DFT results

CdKRbO2 (I4mm), -1.5% biaxial strain in the (001) plane by LDA → hole mass (harmonic mean over directions) 1.999 m_e
SnSb2O6 (P-31m) by PBEsol → hole mass (harmonic mean over directions) 0.578 m_e, shear modulus (Hill average) 43.86 GPa, Young's modulus (Hill average) 115.2 GPa, elastic constant C11 229.3 GPa, elastic constant C12 117.8 GPa
diphosphorus triselenide (P-3m1) by r2SCAN (remark: doubtful: the gap is so narrow that the bands may be inverted) → hole mass (harmonic mean over directions) 0.334 m_e
InAl3BN5 (R3m) by r2SCAN → hole mass (harmonic mean over directions) 0.730 m_e
magnesium antimonate (P-31m) by PBEsol (remark: doubtful) → hole mass (harmonic mean over directions) 3.071 m_e
C6H12N2PdS4 (P-1), at 4.5 GPa by r²SCAN+rVV10 → hole mass (harmonic mean over directions) 2.076 m_e
Bi2Ag2CsRb3 (Pm) by optB88-vdW → hole mass (harmonic mean over directions) 2.178 m_e
Zn3Mg4O7 (R-3m) by PBEsol → hole mass (harmonic mean over directions) 1.191 m_e
VRb2FrTe4 (I-42m) by LAK → hole mass (harmonic mean over directions) 0.859 m_e
SnSeO (P31), -0.5% biaxial strain in the (0001) plane by r2SCAN → hole mass (harmonic mean over directions) 1.361 m_e, energy relative to the unstrained cell 0.241 meV/atom, mean in-plane stress, positive in tension -0.175 GPa
Ca4Mg2As2BiSb (Cm), +1% uniaxial strain along [001] by PBEsol → hole mass (harmonic mean over directions) 0.409 m_e, energy relative to the unstrained cell 0.372 meV/atom, uniaxial stress, positive in tension 0.456 GPa
WHfO5 (C2/m), Cm order with 86% unlike pairs by r2SCAN (remark: doubtful) → hole mass (harmonic mean over directions) 2.131 m_e